Simulation summary

Mo(110) (clean surface), MoCl5 adsorbed on a full inhibitor layer of (dimethylamino)dimethyl(octyl)silane (bound by SiMe2(nOct)(NMe2) → SiC12H28N* + ½ H2; 2.6 per nm²), less one molecule per cell,, A = 1.54 nm² per cell by r²SCAN+rVV10 (remark: the inhibitors move aside, over an unknown barrier) => shortest Mo(molecule)–Mo(surface) distance 2.57 Å, h(Mo) of the precursor above the uppermost heavy atom of the unperturbed layer -6.9 Å, net Bader charge on the adsorbed molecule -2.38 e